transition-state theory on r2SCAN+rVV10 gives the reaction [C12H28NSi]* + HfCl4 → Cl* + [C12H28NSi]HfCl3* at a full inhibitor layer of (dimethylamino)dimethyl(octyl)silane (bound by SiMe2(nOct)(NMe2) → SiC12H28N* + ½ H2; 1.9 per nm²), less one molecule per cell, on clean ruthenium (0001) surface (supercell area 1.57 nm², p_gas = 10 Pa) (remark: not checked against measurements; from a constrained structure, not a true saddle; the reference layer relaxed to a lower form; with estimated vibrations) a log10 of the prefactor of the reaction from the adsorbed state in s⁻¹ (250 °C) of 12.0 and a log10 of the rate constant of the reaction from the adsorbed state in s⁻¹ (250 °C) of 6.8. transition-state theory on r2SCAN+rVV10 predicts that the reaction Ru(cymene)(chd) → C16H21Ru* + H* (by C-H scission; Ru(cymene)(chd) = (1,3-cyclohexadiene)(p-cymene)ruthenium) on TiN(111) with θ(O) = 1 at the next N sites and θ(H) = 1/3 on top of the O (supercell area 0.93 nm², p_gas = 10 Pa) (remark: this method missed its lab check on sticking probabilities; crowded by its periodic images; with estimated vibrations) has a log10 of the prefactor of the reaction from the adsorbed state in s⁻¹ (250 °C) of 13.1 and a log10 of the rate constant of the reaction from the adsorbed state in s⁻¹ (250 °C) of -16.4. transition-state theory on r2SCAN+rVV10 gives the reaction [C11H26NSi]* + HfCp(NMe2)3 → NMe2* + [C11H26NSi]Hf(C5H5)(NMe2)2* (HfCp(NMe2)3 = (cyclopentadienyl)tris(dimethylamido)hafnium) at a full inhibitor layer of (dimethylamino)dimethyl(octyl)silane (bound by SiMe2(nOct)(NMe2) → SiC11H26N* + CH3*; 1.3 per nm²) on clean tungsten (110) surface (supercell area 1.48 nm², p_gas = 10 Pa) (remark: not checked against measurements; from a constrained structure, not a true saddle; with estimated vibrations) a log10 of the prefactor of the reaction from the adsorbed state in s⁻¹ (250 °C) of 8.2 and a log10 of the rate constant of the reaction from the adsorbed state in s⁻¹ (250 °C) of -32.7. transition-state theory on r2SCAN+rVV10 gives the reaction O-[C3H9Si]* + ZnEt2 → O-ZnEt* + [C3H9Si]Et (ZnEt2 = diethylzinc) at a full inhibitor layer of (dimethylamino)trimethylsilane (bound by SiMe3(NMe2) + H* → SiC3H9* + C2H7N; 2.5 per nm²), less one molecule per cell, on amorphous HfO2 film surface with an areal OH density of 6.7/nm² (supercell area 1.19 nm², p_gas = 10 Pa) (remark: not checked against measurements; one patch of a glass that a learned potential made; with estimated vibrations) a log10 of the prefactor of the reaction from the adsorbed state in s⁻¹ (250 °C) of 13.2 and a log10 of the rate constant of the reaction from the adsorbed state in s⁻¹ (250 °C) of -6.9. transition-state theory on r2SCAN+rVV10 gives the reaction O-[C3H9Si]* + Mn(iPr-amd)2 → O-Mn(iPr-amd)* + [C3H9Si]iPr-amd (Mn(iPr-amd)2 = bis(N,N'-diisopropylacetamidinato)manganese) at a full inhibitor layer of (dimethylamino)trimethylsilane (bound by SiMe3(NMe2) + H* → SiC3H9* + C2H7N; 0.7 per nm²) on SiOCH, modeled as methylated amorphous SiO2 with 2.8 Si-CH3 and 1.4 OH per nm² (supercell area 1.45 nm², p_gas = 10 Pa) (remark: not checked against measurements; one patch of a glass that a learned potential made; the slab may have a lower form; with estimated vibrations) a log10 of the prefactor of the reaction from the adsorbed state in s⁻¹ (250 °C) of 9.3 and a log10 of the rate constant of the reaction from the adsorbed state in s⁻¹ (250 °C) of -11.2. transition-state theory on r2SCAN+rVV10 gives the reaction AlH3(NMe3) → AlH3* + NMe3* (AlH3(NMe3) = trihydrido(trimethylamine)aluminium) at a full inhibitor layer of butanethiol (bound by BuSH → C4H9S* + ½ H2; 6.1 per nm²), less one molecule per cell, on clean copper (111) surface (supercell area 1.48 nm², p_gas = 10 Pa) (remark: not checked against measurements; a higher saddle may lie on the way; from a constrained structure, not a true saddle; the top may be a constrained point on the way into the layer; with estimated vibrations) a log10 of the prefactor of the reaction from the adsorbed state in s⁻¹ (250 °C) of 12.1 and a log10 of the rate constant of the reaction from the adsorbed state in s⁻¹ (250 °C) of 9.3. transition-state theory on r2SCAN+rVV10 gives the reaction N-H* + MoCp2H2 → N-MoH2(C5H5)* + CpH (MoCp2H2 = bis(cyclopentadienyl)dihydridomolybdenum) at a full inhibitor layer of acetic acid (bound by AcOH + NH2* → C2H3O2* + NH3; 4.3 per nm²) on a-Si3N4 with an areal density of 4.3 per nm² for NH2 and 4.3 per nm² for NH (supercell area 1.16 nm², p_gas = 10 Pa) (remark: not checked against measurements; from a constrained structure, not a true saddle; its edge-sharing tetrahedra may be unusually reactive; one patch of a glass that a learned potential made; the slab has a lower form; with estimated vibrations) a log10 of the prefactor of the reaction from the adsorbed state in s⁻¹ (250 °C) of 11.5 and a log10 of the rate constant of the reaction from the adsorbed state in s⁻¹ (250 °C) of -19.9. transition-state theory on r2SCAN+rVV10 predicts that the reaction O-[C3H9Si]* + Ru(EtCp)2 → O-Ru(EtCp)* + [C3H9Si]EtCp (Ru(EtCp)2 = bis(ethylcyclopentadienyl)ruthenium) at a full inhibitor layer of (dimethylamino)trimethylsilane (bound by SiMe3(NMe2) + H* → SiC3H9* + C2H7N; 2.8 per nm²), less one molecule per cell, on wurtzite-phase ZnO(0001) hydroxylated to a coverage of 5.6 bridge-bonded OH per nm² (supercell area 1.44 nm², p_gas = 10 Pa) (remark: not checked against measurements; from a constrained structure, not a true saddle; the polar slab has an unscreened field; with estimated vibrations) has a log10 of the prefactor of the reaction from the adsorbed state in s⁻¹ (250 °C) of 12.9 and a log10 of the rate constant of the reaction from the adsorbed state in s⁻¹ (250 °C) of -34.8.